Computed values

zincite (zinc(II) oxide), Li interstitial next to Cu incorporated on the Zn sublattice, charge +1, spin 1/2, about C1 symmetry, nucleus: Cu with 4 O at 1.87 to 2.29 Å and 1 Li at 2.41 Å, part of the defect and with the most spin by PBEsol on HSE06 geometries (remark: transition-metal guests' couplings missed their lab check; the orbital term is left out, and may be large) -> anisotropic part (A∥ − A_iso)/2 of the ⁶³Cu hyperfine interaction -187 MHz